r²SCAN+rVV10 predicts that Pd3CuGa (Cmcm) has a net moment of 0.00 μB per atom.

r2SCAN predicts that YNi2P2 (I4/mmm) has a net moment of 0.00 μB per atom.

r2SCAN predicts that IrSi29N40 (P1) (remark: the magnetic order is undecided) has a net moment of 0.01 μB per atom.

r2SCAN gives MnPtBe2 (Fm-3m) a net moment of 0.87 μB per atom.

PBEsol predicts that Y3Ga5O12 (Ia-3d) has a net moment of 0.00 μB per atom.

r²SCAN+U predicts that Sr2CrTaO6 (Fm-3m) has a net moment of 0.00 μB per atom.

r2SCAN predicts that Zr2N2Se (P6_3/mmc) has a net moment of 0.00 μB per atom.

r2SCAN gives Pb16Ti15TaO48 (I4mm) a net moment of 0.00 μB per atom.

r²SCAN+rVV10 gives Co2TaTe2 (Pbam) a net moment of 0.00 μB per atom.

r2SCAN predicts that Fe2Be (I4/mmm) has a net moment of 1.59 μB per atom.

r²SCAN+rVV10 predicts that Sc3Sb2Se (P-3m1) has a net moment of 0.00 μB per atom.

r2SCAN predicts that PdW23N48 (C222) has a net moment of 0.00 μB per atom.

HSE06 gives Cs2Sn3I8 (C2/m) a net moment of 0.00 μB per atom.

r²SCAN+rVV10 gives ErInTe2 (R-3m) (remark: 4f moments left out) a net moment of 0.00 μB per atom.

r²SCAN+rVV10 gives ScInTe3 (R-3m) a net moment of 0.00 μB per atom.

r2SCAN predicts that Ac2Al3Si (Pmm2) has a net moment of 0.00 μB per atom.

r²SCAN+U predicts that Pb2Mn2CrO9 (P-1) (remark: the magnetic order is undecided) has a net moment of 0.43 μB per atom.

r²SCAN+rVV10 gives D022-ScAl3 a net moment of 0.00 μB per atom.

r2SCAN gives Tm5Ir4Si10 (P4/mbm) (remark: 4f moments left out) a net moment of 0.00 μB per atom.

r2SCAN gives NaCu3Sb2 (C2/m) a net moment of 0.00 μB per atom.

HSE06+D3 predicts that RbTaB2O6 (Pmn2_1) has a net moment of 0.00 μB per atom.

r2SCAN gives CuMg2InS4 (I-42m) a net moment of 0.00 μB per atom.

r²SCAN+rVV10 predicts that CrIn31P32 (Cmm2) has a net moment of 0.05 μB per atom.

r2SCAN predicts that TiV2B6 (P6/mmm) has a net moment of 0.00 μB per atom.

r²SCANh gives ordered Ba1.875Sr0.125TeO5 (P1) a net moment of 0.00 μB per atom.

r2SCAN gives SrTi7Ta8C16 (P-1) a net moment of 0.00 μB per atom.

r2SCAN predicts that Ba3La2(CO3)5F2 (C2/m) has a net moment of 0.00 μB per atom.

HSEsol gives Pb11GaSn4Te16 (Cm) a net moment of 0.00 μB per atom.

r²SCAN+rVV10 predicts that Tl2ZnTe2 (C2/c) has a net moment of 0.00 μB per atom.

r²SCAN+rVV10 predicts that K5ScO4 (Pmmn) has a net moment of 0.00 μB per atom.

r²SCAN+rVV10 gives Nb3Au2 (I4/mmm) a net moment of 0.00 μB per atom.

r2SCAN gives Mn9Ga7 (P4mm) a net moment of 0.27 μB per atom.